| compound | space group | case | functional | remark | mean electron effective mass [m_e] |
|---|---|---|---|---|---|
| HfGeSi₄N₈ | R3m | - | PBE | - | 0.31 |
| ScPb₂SbO₆ | P4/mmm | biaxial ε∥ = +1.2%, (100) plane | PBE | - | 0.33 |
| In2Ga3P5 | R3m | - | optB88-vdW | - | 0.08 |
| ordered Sr₀.₅Ca₀.₅TiO₃ | P4mm | biaxial ε∥ = +2.4%, (001) plane | r2SCAN | doubtful | 0.63 |
| GeSi2N4 | R3m | +2.4% uniaxial strain along [1-100] | GFN1-xTB (tight binding) | - | 0.47 |
| LaYSc2O6 | Pm | at 3 GPa | PBE | doubtful | 1.15 |
| ordered Mg₀.₆Zn₀.₄O | R-3m | under an applied pressure of 4 GPa | LDA | - | 0.32 |
| BaH₂GeO₄ | I-42d | same cell size and shape as SrH₂GeO₄ | r2SCAN | - | 0.43 |